Within GGA-PBEsol, AlNiCuTi (F-43m, #216) (remark: doubtful) is found to have an energy of mixing ΔE_mix (reference states: TiCu₂Al and TiNi₂Al, both in space group Fm-3m) of -12.28 meV per atom.
Within GGA-PBEsol, Al₄Ni₇CuTi₄ (P-43m, #215) (remark: doubtful) is found to have an energy of mixing ΔE_mix (reference states: TiCu₂Al and TiNi₂Al, both in space group Fm-3m) of 2.078 meV per atom.